Relaxed structures from a DFT study of the etch step (*As)(*Br)GaBr2 → the surface without it + GaBr3(g) (GaBr3 leaving; once the site has reacted with 3 Br2) on bare GaAs(110)

They can include metastable forms, forms that only their symmetry keeps from distorting, and reference structures, such as a clean host or a free molecule. Many lattices were held, and may come from another functional. Learned potentials proposed many of the starting structures, and made any amorphous part.

A slab (30 As, 2 Br and 30 Ga atoms), relaxed in r2SCAN+rVV10 with the first 24 atoms held:
62
Lattice="11.9803 0 0 0 11.2952 0 0 0 22.5" pbc="T T F"
As 1.997 1.584 6
As 5.99 1.583 6
As 9.984 1.584 6
As 1.997 7.231 6
As 5.99 7.231 6
As 9.984 7.231 6
Ga 0 0.397 6.671
Ga 3.993 0.396 6.671
Ga 7.987 0.396 6.671
Ga 0 6.044 6.671
Ga 3.993 6.044 6.671
Ga 7.987 6.044 6.671
Ga 1.996 2.787 8.159
Ga 5.99 2.787 8.159
Ga 9.984 2.787 8.159
As 0 4.211 8.239
As 3.993 4.21 8.239
As 7.987 4.21 8.239
Ga 1.997 8.434 8.158
Ga 5.99 8.434 8.159
Ga 9.984 8.434 8.158
As 0 9.858 8.238
As 3.993 9.858 8.238
As 7.987 9.858 8.238
As 1.995 1.429 10.232
As 5.985 1.39 10.18
As 9.993 1.424 10.236
Ga 0.002 5.644 10.238
Ga 3.984 5.657 10.237
Ga 7.99 5.659 10.233
As 1.991 7.093 10.241
As 9.992 7.086 10.231
Ga 8.006 11.288 10.23
As 5.987 7.096 10.251
Ga 0.008 11.278 10.251
Ga 3.97 11.273 10.253
Ga 5.98 2.857 12.125
As 0.009 4.194 12.217
As 3.97 4.219 12.231
As 7.997 4.21 12.215
As 7.991 9.833 12.215
Ga 1.999 2.749 12.319
Ga 9.988 2.786 12.298
Ga 2.022 8.432 12.332
Ga 10.006 8.417 12.319
As 0.013 9.866 12.268
As 3.989 9.91 12.276
Ga 5.949 8.438 12.352
Ga 8.178 0.339 13.788
Ga 0.018 0.414 13.846
Ga 0.005 6.026 13.786
Ga 4 6.036 13.834
Ga 7.966 6.025 13.804
As 5.949 1.322 14.049
Ga 3.747 0.051 14.261
As 10.019 1.642 14.519
As 1.957 1.662 14.511
As 1.987 7.214 14.484
As 5.997 7.229 14.499
As 9.981 7.202 14.467
Br 6.136 2.949 15.756
Br 4.017 10.095 16.207

A slab (30 As, 4 Br and 30 Ga atoms), relaxed in r2SCAN+rVV10 with the first 24 atoms held:
64
Lattice="11.9803 0 0 0 11.2952 0 0 0 22.5" pbc="T T F"
As 1.997 1.584 6
As 5.99 1.583 6
As 9.984 1.584 6
As 1.997 7.231 6
As 5.99 7.231 6
As 9.984 7.231 6
Ga 0 0.397 6.671
Ga 3.993 0.396 6.671
Ga 7.987 0.396 6.671
Ga 0 6.044 6.671
Ga 3.993 6.044 6.671
Ga 7.987 6.044 6.671
Ga 1.996 2.787 8.159
Ga 5.99 2.787 8.159
Ga 9.984 2.787 8.159
As 0 4.211 8.239
As 3.993 4.21 8.239
As 7.987 4.21 8.239
Ga 1.997 8.434 8.158
Ga 5.99 8.434 8.159
Ga 9.984 8.434 8.158
As 0 9.858 8.238
As 3.993 9.858 8.238
As 7.987 9.858 8.238
As 1.997 1.379 10.178
As 6 1.39 10.189
As 9.976 1.42 10.232
Ga 7.989 5.65 10.24
Ga 3.996 5.677 10.23
Ga 11.975 5.659 10.23
As 1.99 7.104 10.249
As 9.979 7.088 10.232
Ga 11.956 11.273 10.247
As 5.998 7.104 10.254
Ga 4.003 11.263 10.261
Ga 8.005 11.254 10.265
Ga 5.992 2.846 12.142
Ga 2.002 2.87 12.096
As 3.999 4.237 12.221
As 8.002 4.21 12.233
As 11.956 4.198 12.196
Ga 9.976 2.744 12.311
Ga 9.94 8.399 12.335
As 11.957 9.835 12.25
As 3.998 9.882 12.285
As 7.986 9.889 12.286
Ga 2.014 8.426 12.361
Ga 6.001 8.429 12.371
Ga 11.747 0.332 13.846
Ga 0.002 6 13.797
Ga 7.965 6.019 13.845
Ga 3.989 6.03 13.85
As 1.983 1.371 14.045
As 6.051 1.355 14.08
Ga 8.185 0.058 14.262
Ga 4.028 11.277 14.309
As 9.96 1.701 14.547
As 1.975 7.203 14.495
As 5.98 7.216 14.521
As 9.991 7.185 14.488
Br 1.835 2.974 15.762
Br 6.058 2.954 15.813
Br 8.035 10.066 16.192
Br 3.874 10.185 16.323

A slab (30 As, 2 Br and 30 Ga atoms), relaxed in r2SCAN+rVV10 with the first 24 atoms held:
62
Lattice="11.9803 0 0 0 11.2952 0 0 0 25" pbc="T T F"
As 1.997 1.584 6
As 5.99 1.583 6.001
As 9.984 1.584 6
As 1.997 7.231 6
As 5.99 7.231 6
As 9.984 7.231 6
Ga 0 0.397 6.671
Ga 3.993 0.396 6.671
Ga 7.987 0.396 6.671
Ga 0 6.044 6.671
Ga 3.993 6.044 6.671
Ga 7.987 6.044 6.671
Ga 1.996 2.787 8.159
Ga 5.99 2.787 8.159
Ga 9.984 2.787 8.159
As 0 4.211 8.239
As 3.993 4.21 8.239
As 7.987 4.21 8.239
Ga 1.997 8.434 8.158
Ga 5.99 8.434 8.159
Ga 9.984 8.434 8.158
As 0 9.858 8.238
As 3.993 9.858 8.238
As 7.987 9.858 8.238
As 1.996 1.432 10.234
As 5.986 1.392 10.181
As 9.995 1.427 10.238
Ga 0.003 5.647 10.238
Ga 3.986 5.66 10.235
Ga 7.99 5.664 10.231
As 1.992 7.097 10.244
As 9.993 7.09 10.235
Ga 8.007 11.29 10.23
As 5.987 7.101 10.254
Ga 0.009 11.28 10.25
Ga 3.971 11.274 10.257
Ga 5.985 2.86 12.126
As 0.013 4.204 12.224
As 3.974 4.221 12.227
As 8.001 4.216 12.215
As 7.99 9.843 12.224
Ga 2.001 2.756 12.32
Ga 9.993 2.794 12.299
Ga 2.027 8.435 12.34
Ga 10.005 8.424 12.323
As 0.016 9.867 12.267
As 3.992 9.916 12.284
Ga 5.951 8.44 12.361
Ga 8.182 0.348 13.802
Ga 0.025 0.425 13.831
Ga 0.007 6.036 13.797
Ga 4.004 6.037 13.828
Ga 7.972 6.028 13.809
As 5.954 1.335 14.059
Ga 3.753 0.061 14.271
As 1.96 1.67 14.512
As 10.029 1.651 14.518
As 1.995 7.217 14.492
As 5.999 7.226 14.503
As 9.982 7.212 14.475
Br 6.118 2.984 15.749
Br 4.019 10.106 16.217

A slab (30 As, 4 Br and 30 Ga atoms), relaxed in r2SCAN+rVV10 with the first 24 atoms held:
64
Lattice="11.9803 0 0 0 11.2952 0 0 0 25" pbc="T T F"
As 1.997 1.584 6
As 5.99 1.583 6.001
As 9.984 1.584 6
As 1.997 7.231 6
As 5.99 7.231 6
As 9.984 7.231 6
Ga 0 0.397 6.671
Ga 3.993 0.396 6.671
Ga 7.987 0.396 6.671
Ga 0 6.044 6.671
Ga 3.993 6.044 6.671
Ga 7.987 6.044 6.671
Ga 1.996 2.787 8.159
Ga 5.99 2.787 8.159
Ga 9.984 2.787 8.159
As 0 4.211 8.239
As 3.993 4.21 8.239
As 7.987 4.21 8.239
Ga 1.997 8.434 8.158
Ga 5.99 8.434 8.159
Ga 9.984 8.434 8.158
As 0 9.858 8.238
As 3.993 9.858 8.238
As 7.987 9.858 8.238
As 2.023 1.372 10.189
As 5.963 1.372 10.19
As 9.984 1.409 10.23
Ga 0.008 5.671 10.219
Ga 3.988 5.699 10.219
Ga 7.966 5.673 10.217
As 9.979 7.086 10.234
Ga 7.992 11.277 10.249
Ga 11.977 11.276 10.25
As 1.998 7.134 10.271
As 5.98 7.135 10.271
Ga 3.992 11.172 10.317
Ga 2.025 2.848 12.121
Ga 5.957 2.847 12.123
As 7.986 4.198 12.169
As 11.974 4.196 12.171
As 3.99 4.269 12.236
As 0.016 9.802 12.238
As 7.965 9.803 12.236
Ga 9.979 2.777 12.273
Ga 9.979 8.362 12.357
Ga 2.147 8.518 12.375
Ga 5.833 8.52 12.377
As 3.989 10.14 12.497
Ga 8.158 0.284 13.819
Ga 11.815 0.287 13.818
Ga 0.033 5.956 13.818
Ga 7.937 5.955 13.818
Ga 3.984 6.07 13.878
As 1.943 1.523 14.246
As 6.046 1.52 14.246
As 9.984 1.648 14.537
As 9.976 7.113 14.489
As 1.97 7.229 14.487
As 6.002 7.229 14.486
Ga 3.995 0.879 15.611
Br 1.084 3.304 15.603
Br 6.903 3.305 15.6
Br 3.991 9.947 16.182
Br 3.993 2.207 17.488

A slab (30 As, 6 Br and 30 Ga atoms), relaxed in r2SCAN+rVV10 with the first 24 atoms held:
66
Lattice="11.9803 0 0 0 11.2952 0 0 0 25" pbc="T T F"
As 1.997 1.584 6
As 5.99 1.583 6.001
As 9.984 1.584 6
As 1.997 7.231 6
As 5.99 7.231 6
As 9.984 7.231 6
Ga 0 0.397 6.671
Ga 3.993 0.396 6.671
Ga 7.987 0.396 6.671
Ga 0 6.044 6.671
Ga 3.993 6.044 6.671
Ga 7.987 6.044 6.671
Ga 1.996 2.787 8.159
Ga 5.99 2.787 8.159
Ga 9.984 2.787 8.159
As 0 4.211 8.239
As 3.993 4.21 8.239
As 7.987 4.21 8.239
Ga 1.997 8.434 8.158
Ga 5.99 8.434 8.159
Ga 9.984 8.434 8.158
As 0 9.858 8.238
As 3.993 9.858 8.238
As 7.987 9.858 8.238
As 6 1.346 10.147
As 2.026 1.35 10.204
As 9.961 1.388 10.209
Ga 4.004 5.717 10.198
Ga 7.966 5.673 10.224
Ga 11.97 5.709 10.19
As 1.996 7.146 10.304
As 5.989 7.141 10.259
As 9.968 7.112 10.258
Ga 4.024 11.18 10.318
Ga 8 11.222 10.262
Ga 11.957 11.266 10.279
As 11.927 4.124 12.036
Ga 6.034 2.705 12.148
Ga 2.041 2.885 12.089
As 4.086 4.186 12.117
As 7.967 4.21 12.169
Ga 9.909 2.726 12.257
Ga 5.871 8.533 12.343
Ga 2.111 8.716 12.309
As 7.984 9.831 12.308
As 11.943 9.922 12.349
Ga 10.007 8.37 12.41
As 4.046 10.169 12.52
Ga 7.891 0.451 13.803
Ga 4.284 5.87 13.798
Ga 11.862 5.634 13.869
Ga 7.974 5.937 13.856
As 2.031 6.85 14.004
Ga 11.669 0.32 14.11
As 5.681 1.393 14.202
As 1.716 1.754 14.311
As 9.774 1.735 14.508
As 6.052 7.271 14.506
As 10.025 7.063 14.556
Br 6.315 3.354 15.539
Br 0.778 3.65 15.573
Br 1.958 7.321 16.303
Ga 2.411 0.527 16.422
Br 4.103 10.281 16.359
Br 0.247 10.571 16.358
Br 2.445 1.86 18.274

A slab (30 As, 6 Br and 30 Ga atoms), relaxed in r2SCAN+rVV10 with the first 24 atoms held:
66
Lattice="11.9803 0 0 0 11.2952 0 0 0 25" pbc="T T F"
As 1.997 1.584 6
As 5.99 1.583 6
As 9.984 1.584 6
As 1.997 7.231 6
As 5.99 7.231 6
As 9.984 7.231 6
Ga 0 0.397 6.671
Ga 3.993 0.396 6.671
Ga 7.987 0.396 6.671
Ga 0 6.044 6.671
Ga 3.993 6.044 6.671
Ga 7.987 6.044 6.671
Ga 1.996 2.787 8.159
Ga 5.99 2.787 8.159
Ga 9.984 2.787 8.159
As 0 4.211 8.239
As 3.993 4.21 8.239
As 7.987 4.21 8.239
Ga 1.997 8.434 8.158
Ga 5.99 8.434 8.159
Ga 9.984 8.434 8.158
As 0 9.858 8.238
As 3.993 9.858 8.238
As 7.987 9.858 8.238
Ga 3.981 0.049 10.191
As 1.97 1.422 10.249
As 9.985 1.423 10.237
Ga 3.988 5.66 10.231
Ga 8.017 5.674 10.198
Ga 11.941 5.679 10.201
As 1.979 7.077 10.215
As 6.004 7.074 10.221
As 6.009 1.407 10.273
As 9.981 7.145 10.272
Ga 8.022 11.251 10.28
Ga 11.959 11.256 10.268
As 4.008 9.664 11.964
As 11.94 4.244 12.135
Ga 5.964 2.953 12.19
As 8.016 4.24 12.15
As 3.932 4.263 12.246
Ga 1.934 2.841 12.262
Ga 9.988 2.771 12.312
Ga 1.932 8.365 12.328
Ga 6.075 8.361 12.338
As 0 9.885 12.321
As 8.003 9.89 12.317
Ga 9.981 8.376 12.478
Ga 3.973 6.097 13.843
Ga 0.004 0.482 13.861
Br 4.034 11.028 13.924
Ga 0.041 5.806 13.978
Ga 7.942 5.844 13.964
Ga 8.142 0.278 14.096
As 10.04 1.669 14.517
As 1.96 1.807 14.532
As 6.243 1.882 14.54
As 1.961 7.242 14.487
As 5.993 7.227 14.491
As 9.985 7.06 14.576
Br 0.751 3.729 15.635
Br 7.416 3.791 15.622
Br 7.594 10.257 16.208
Ga 5.986 0.739 16.832
Br 3.947 11.129 17.355
Br 6.928 1.867 18.579

A slab (30 As, 3 Br and 29 Ga atoms), relaxed in r2SCAN+rVV10 with the first 24 atoms held:
62
Lattice="11.9803 0 0 0 11.2952 0 0 0 25" pbc="T T F"
As 1.997 1.584 6
As 5.99 1.583 6.001
As 9.984 1.584 6
As 1.997 7.231 6
As 5.99 7.231 6
As 9.984 7.231 6
Ga 0 0.397 6.671
Ga 3.993 0.396 6.671
Ga 7.987 0.396 6.671
Ga 0 6.044 6.671
Ga 3.993 6.044 6.671
Ga 7.987 6.044 6.671
Ga 1.996 2.787 8.159
Ga 5.99 2.787 8.159
Ga 9.984 2.787 8.159
As 0 4.211 8.239
As 3.993 4.21 8.239
As 7.987 4.21 8.239
Ga 1.997 8.434 8.158
Ga 5.99 8.434 8.159
Ga 9.984 8.434 8.158
As 0 9.858 8.238
As 3.993 9.858 8.238
As 7.987 9.858 8.238
Ga 3.99 0.05 10.197
As 9.981 1.424 10.236
Ga 3.991 5.644 10.243
Ga 8.019 5.68 10.199
Ga 11.944 5.678 10.201
As 1.983 7.072 10.215
As 5.999 7.073 10.216
As 1.973 1.422 10.257
As 6.008 1.421 10.259
As 9.982 7.147 10.272
Ga 8.006 11.26 10.265
Ga 11.956 11.26 10.264
As 3.992 9.661 11.982
As 7.996 4.247 12.137
As 11.957 4.246 12.138
As 3.985 4.233 12.248
Ga 9.974 2.814 12.283
Ga 1.958 2.853 12.267
Ga 6.011 2.854 12.268
Ga 1.923 8.354 12.329
Ga 6.062 8.352 12.334
As 7.993 9.878 12.313
As 11.968 9.876 12.311
Ga 9.98 8.366 12.485
Ga 8.028 0.488 13.829
Ga 11.924 0.487 13.824
Ga 3.984 6.079 13.829
Ga 0.038 5.805 13.982
Ga 7.94 5.804 13.984
Br 3.988 11.007 13.97
As 9.978 1.679 14.49
As 1.899 1.795 14.533
As 6.072 1.798 14.535
As 1.969 7.225 14.485
As 6.004 7.221 14.487
As 9.98 7.046 14.582
Br 0.691 3.72 15.641
Br 7.287 3.716 15.641
